First-principles data

Compound & Case & Functional & Remark & Ionisation energy of occupied level 2, counted from the highest, degenerate levels grouped [eV] & Ionisation energy of occupied level 3, counted from the highest, degenerate levels grouped [eV] & Ionisation energy of occupied level 4, counted from the highest, degenerate levels grouped [eV] & Ionisation energy of occupied level 5, counted from the highest, degenerate levels grouped [eV] & Ionisation energy of occupied level 6, counted from the highest, degenerate levels grouped [eV] & Ionisation energy of occupied level 7, counted from the highest, degenerate levels grouped [eV] \\
\hline
gaseous SnCl3(OCH2CF3) & name: trichloro(2,2,2-trifluoroethoxo)tin & G0W0@ωB97X-D3(BJ)//ωB97X-D3(BJ) & not checked against measurements & 12.2 & 12.4 & 12.8 & 13.1 & 14.2 & 14.3 \\
gaseous GaH2(NEt2) & name: (diethylamido)dihydridogallium & G0W0@ωB97X-D3(BJ)//ωB97X-D3(BJ) & not checked against measurements & 11.0 & 11.0 & 12.3 & 12.6 & 13.2 & 14.0 \\
gaseous SnF2(NH2)2 & name: diamidodifluorotin & G0W0@ωB97X-D3(BJ)//ωB97X-D3(BJ) & not checked against measurements & 13.6 & 14.3 & 15.2 & 15.3 & 17.4 & 18.1 \\
gaseous Al(CH2Ph)Cl2 & name: (benzyl)dichloroaluminium & G0W0@ωB97X-D3(BJ)//ωB97X-D3(BJ) & not checked against measurements & 9.4 & 11.4 & 11.8 & 12.0 & 12.4 & 12.4 \\